compound & symmetry & case & theory & remark & result \\
\hline
beryllium–antimony neutral-atom pair in isolation & - & lowest electronic state found, head-on collision, by centre-of-mass energy & scalar-relativistic LDA & not checked against measurements & minimum interatomic separation R$_{min}$ in a collision at 1 eV 1.682 angstrom; minimum interatomic separation R$_{min}$ in a collision at 3 eV 1.576 angstrom; minimum interatomic separation R$_{min}$ in a collision at 10 eV 1.358 angstrom; minimum interatomic separation R$_{min}$ in a collision at 30 eV 1.086 angstrom; minimum interatomic separation R$_{min}$ in a collision at 100 eV 0.804 angstrom; minimum interatomic separation R$_{min}$ in a collision at 300 eV 0.584 angstrom \\
interstitial carbon impurity at the 61.9° asymmetrical (1 $\bar{5}$ 5)/($\bar{7}$ $\bar{1}$ 1) boundary (Σ = 17) in CoSi$_{2}$ (fluorite structure) & - & site ranked 97 of 107 from the most stable by a learned potential, 0.99 solute atoms per nm² & PBEsol + Landauer transport & the same calculation in r2SCAN missed its lab check on pure metals' clean boundaries; may not be converged & solute-induced increase in specific grain boundary resistance 0.12 fΩ m²; specific resistance (resistance × area) 2.97 fΩ m²; mean electron reflection probability for incidence from the (1 $\bar{5}$ 5) grain 70.6 %; mean electron reflection probability for incidence from the ($\bar{7}$ $\bar{1}$ 1) grain 70.4 %; area-normalized Landauer conductance 0.2370 ×10¹⁵ S/m² \\
glassy Ga$_{2}$O$_{3}$ & - & O atom (bonded to 3 Ga; 3.10 Å from the defect) at interstitial H (charge +1; as a hydroxyl; nearest metals Ga at 2.4 Å, Ga at 2.5 Å, Ga at 2.6 Å, Ga at 2.7 Å and Ga at 3.2 Å) & HSE06 on r2SCAN geometries & such values missed their lab check; a learned potential made the glass & ¹⁷O QCC (C_Q) 5.54 MHz \\
reaction Al(N(CH3)2)2(iPr-amd)* → Al(N(CH3)2)2* + iPr-amd* on Al/Ni-terminated NiAl(110) & - & iPr-amd: N,N'-diisopropylacetamidinate & harmonic transition-state theory on optB88-vdW//rev-vdW-DF2 & the same calculation in rev-vdW-DF2 missed its lab check on barriers; the barrier may be too low, as DFT didn't follow the whole path & log10(k$_{1}$/s⁻¹), forward step, T = 200 °C 5.9; log10(k$_{1}$/s⁻¹), forward step, T = 300 °C 7.0; log10(k$_{1}$/s⁻¹), forward step, T = 400 °C 7.8; log10 k$_{b}$ (s⁻¹ per site, unit coverages) at 300 °C 5.7; log10 γ at 300 °C, γ = reaction probability per gas-surface collision 0.0 \\
clean W(110) & - & reaction MoCp2H2 → C10H11Mo* + H* (by C-H scission; MoCp2H2 = bis(cyclopentadienyl)dihydridomolybdenum) at a full inhibitor layer of butanethiol (bound by BuSH → C4H9* + S* + ½ H2; 2.7 per nm²), 1.48 nm² cell, gas at 10 Pa & transition-state theory on optB88-vdW//r2SCAN+rVV10 & not checked against measurements; from a constrained structure, not a true saddle; the inhibitors move aside, over an unknown barrier; the top may be a constrained point on the way into the layer; with estimated vibrations & log10 of the net rate per site in s⁻¹ at 150 °C, ignoring competing reactions -3.3; log10 of the net rate per site in s⁻¹ at 250 °C, ignoring competing reactions -2.9; log10 of the net rate per site in s⁻¹ at 350 °C, ignoring competing reactions -2.5 \\
monoclinic ZrO$_{2}$ & - & molybdenum-for-zirconium substitution, net spin 0 μB at charge +2 and 1 μB at charge +1 & DFT-r2SCAN & such energies were too low in their lab check & vertical photoluminescence energy for electron capture at charge +2 1.70 eV; E$_{opt}$ (vertical), electron photoionization to the conduction band from charge +1 3.34 eV \\
180° polarization domain wall on (11$\bar{2}$0) in wurtzite-structure CdS & - & the armchair inversion boundary & DFT-r2SCAN & not checked against measurements & areal energy density of the domain wall 121.3 mJ/m²; DW migration barrier (whole wall, one step) 94.1 mJ/m²; polarization change across the domain wall 104.7 μC/cm² \\
gas-phase dissociative electron attachment e⁻ + MgCl(NHtBu) → MgCl + NHtBu⁻ & - & - & B2GP-PLYP-D3(BJ)//ωB97X-D3(BJ) & not checked against measurements & 0 K thermochemical limit for the reaction 2.55 eV \\
xenon–mercury neutral-atom pair in isolation & - & lowest electronic state found, classical scattering by the repulsive part of the potential, Hg striking Xe at rest, by laboratory energy & scalar-relativistic r2SCAN & not checked against measurements & cross-section for nuclear stopping at an energy of 253 eV 740 eV Å²; cross-section for nuclear stopping at an energy of 758 eV 1450 eV Å²; cross-section for nuclear stopping at an energy of 2528 eV 2820 eV Å²; cross-section for nuclear stopping at an energy of 7583 eV 4710 eV Å² \\
gaseous Mo((CH3)3CNH)Cl4 & - & - & ωB97X-D3(BJ) & - & permanent electric dipole moment (μ) 4.57 D \\
gas-phase dissociative ionization e⁻ + Si(O)HMe → Si(O)Me + H⁺ + 2 e⁻ & - & - & CCSD(T)//ωB97X-D3(BJ) & not checked against measurements & 0 K thermochemical limit for the reaction 17.19 eV \\
ordered Ga$_{0.125}$Al$_{0.875}$N & Cm & tungsten-for-aluminum substitution, an ordered alloy, on the 4b site with 4 N neighbours at a mean 1.89 Å & DD-RSH-CAM & spin-orbit coupling matters here, and is left out; less sure for a partly filled d or f shell & (3+/2+) thermodynamic transition level above the valence band edge 2.01 eV; (3+/2+) thermodynamic transition level below the conduction band edge 3.98 eV; (2+/+) thermodynamic transition level above the valence band edge 2.65 eV; (2+/+) thermodynamic transition level below the conduction band edge 3.34 eV; (+/0) thermodynamic transition level above the valence band edge 4.47 eV; (+/0) thermodynamic transition level below the conduction band edge 1.51 eV \\
the aqueous cleavage of the Sb-O bond of Sb(OH)2-OSb(OH)2 (a cluster model of the native oxide of a III-V compound of Sb) by H3PO4 & - & 3 further explicit waters, etchant at 1 mol/L, associative path & ωB97M-V/C-PCM//B3LYP-D4 & this method missed its lab check & activation free energy at 25 °C (largest rise from the reactants or any earlier minimum) 40.4 kJ/mol; log10(k$_{Eyring}$/s⁻¹) per bond at 25 °C with 1 mol/L etchant 5.7 \\
gaseous SiClI3⁻ & - & doublet, anion of: chlorotriiodosilane & ωB97X-D3(BJ) & - & energy of zero-point vibrations 0.105 eV; harmonic frequency of the softest vibrational mode 37 cm⁻¹; highest harmonic frequency 488 cm⁻¹ \\
aqueous cleavage of the Ge-O bond of GeH2(GeH3)-OH (a cluster model of germanium) by HF with H3O⁺ & - & 3 further explicit waters, etchant at 1 mol/L, its parts already together, associative path & LC-ωPBE-D3(BJ)/SMD//B3LYP-D4 & this method missed its lab check; rough, as its top isn't a saddle & activation free energy at 25 °C (largest rise from the reactants or any earlier minimum) 16.5 kJ/mol; log10 of the Eyring rate constant per bond (s⁻¹) at 25 °C and 1 M preassociated etchant 9.9 \\
Si in place of Zr at the 180° domain wall on (100) in polar orthorhombic (Pca21) ZrO2 & - & with the tetragonal pattern reversed and the polar layers in register, charge 0, defect at (0, 0, 0) of the non-polar parent's cell, one defect per 51 Å² of wall & LDA on r2SCAN+rVV10 geometries & not checked against measurements; the defect partly reverses its neighbours; the two domains differ here, though by symmetry they shouldn't & magnitude of ΔE between the domains on either side of the wall 0.026 eV \\